TaCo3 (R-3m), +3% uniaxial strain along [0001] | EAM (force field) | E$_{strained}$ − E$_{unstrained}$: 8.592 meV atom⁻¹ | uniaxial stress (tension positive): 7.552 GPa
ordered W$_{0.5}$Mo$_{0.5}$O$_{3}$ (P2$_{1}$) | DFT (r2SCAN) (remark: doubtful) | electron effective mass m*: 0.62 m_0